* monoclinic MnBa₂H₇ (Cm): WC mean atomic volume 12.8 Å^3/atom
* monoclinic CdCa₂IBr₅ (Cm), +2.4% [010] uniaxial strain: r²SCANh+SOC calculated bandgap 3.75 eV
* monoclinic RhTa₅ (C2/m): PET-OMat-S (machine-learned potential) mean atomic volume 17.5 Å^3/atom
* trigonal Ag₂LaSrAs₂ (P3̄m1): LDA (remark: doubtful: it includes the strain energy of another functional's geometry) E_f -0.81 eV/atom